First-principles data

With PBEsol on rescaled r2SCAN geometries, we obtain for an isolated 1.76 nm thick (111) slab of rhodium metal (Rh) [Fm-3m] (number of atomic layers N = 8) (remark: the relaxation wasn't fully converged; functionals differ widely on its moments) a N(EF) of 1.28 states/(eV atom).
Calculations on a random distribution of Si on the Ni sublattice of dinickel silicide (Ni2Si) [Pnma] (Ni-site fraction 18%, overall site fraction 12.0/100) with PBEsol (remark: many defects may have changed form on relaxing; a cell changed shape, which a film might not allow) yield a N(EF) of 0.42 states/(eV atom).
Calculations on a random distribution of F on the Rh sublattice of rhodium aluminide (RhAl) [Pm-3m] (Rh-site fraction 6%, overall site fraction 2.8/100) with PBEsol (remark: many defects may have changed form on relaxing) yield a N(EF) of 0.20 states/(eV atom).
Calculations on anti-site disordering in Al2Ti [Cmmm] (S_LRO = -0.01, versus 1 for the ordered crystal and 0 for random site occupancy) with PBEsol (remark: run without spin, though such a defect may be magnetic) yield a N(EF) of 0.75 states/(eV atom) and an excess energy per atom over the defect-free crystal of 0.209 eV/atom.
With PBEsol, we obtain for randomly placed Al atoms on Lu sites in Al3Lu [Pm-3m] (5.8 per 100 lattice sites, or 23% of the Lu sites) a N(EF) of 0.37 states/(eV atom).
Calculations on random vacancies on the Si sublattice of ditantalum silicide (Ta2Si) [I4/mcm] (Si-site fraction 19%, overall site fraction 6.2/100) with r2SCAN on PBEsol geometries yield a N(EF) of 0.63 states/(eV atom).
With LDA on PBEsol geometries, we obtain for randomly placed Ti vacancies in TiSi2 [Fddd] (2.9 per 100 lattice sites, or 9% of the Ti sites) a N(EF) of 0.39 states/(eV atom).
With LDA on PBEsol geometries, we obtain for antisite disorder in TiSi [Pnma] (long-range order parameter 0.75, where 1 is ordered and 0 random) (remark: run without spin, though such a defect may be magnetic; the lattice partly rebuilt itself on relaxing; a cell changed shape, which a film might not allow) a N(EF) of 0.63 states/(eV atom) and an excess energy per atom over the defect-free crystal of 0.289 eV/atom.
Calculations on a free-standing wire, 0.45 nm across and running along [001], of titanium aluminide (TiAl) [P4/mmm] (indices of the four-atom cell, 4 atoms per repeat, as Al2Ti2) with r2SCAN (remark: magnetic here, unlike the bulk, perhaps spuriously) yield a N(EF) of 0.420 states/(eV atom).
With PBEsol on rescaled r2SCAN geometries, we obtain for an isolated 0.43 nm thick (110) slab of trimolybdenum silicide (Mo3Si) [Pm-3n] (5 atomic planes, top and bottom surfaces terminated by silicon) a N(EF) of 0.658 states/(eV atom).
With r2SCAN, we obtain for an isolated 0.68 nm thick (110) slab of iridium (Ir) [Fm-3m] (thickness: 5 atomic layers, adsorbate: H (ordered, top side only), coverage: 9.5 atoms/nm²) (remark: magnetic here, unlike the bulk, perhaps spuriously; functionals differ widely on its moments) a density of states at the Fermi energy per conductor atom of 1.48 states/(eV atom).
With r2SCAN on PBEsol geometries, we obtain for random vacancies on the Si sublattice of zirconium disilicide (ZrSi2) [Cmcm] (Si-site fraction 9%, overall site fraction 5.9/100) a N(EF) of 0.28 states/(eV atom).
With PBEsol + non-self-consistent spin-orbit coupling on rescaled r2SCAN geometries, we obtain for a free-standing wire, 0.8 nm across and running along [100], of dimolybdenum nitride (Mo2N) [I4_1/amd] (Mo12N6 per period, 18 atoms in total) (remark: partly reconstructed from the ideal cut) a N(EF) of 0.497 states/(eV atom).
Calculations on an isolated 0.47 nm thick (100) slab of molybdenum (Mo) [Im-3m] (number of atomic layers N = 3) with PBEsol on rescaled r2SCAN geometries yield a N(EF) of 1.55 states/(eV atom).
Calculations on a random distribution of C on the N sublattice of tantalum nitride (TaN) [Fm-3m] (N-site fraction 6%, overall site fraction 2.9/100) with PBEsol (remark: the perfect host distorts too) yield a N(EF) of 0.28 states/(eV atom).
With PBEsol, we obtain for carbon atoms inserted at random interstitial positions in cobalt monosilicide (CoSi) [P2_13] (6.2 defects per 100 lattice sites) (remark: the interstitials may not be on their most stable site; a cell changed shape, which a film might not allow; not fully relaxed) a N(EF) of 0.35 states/(eV atom).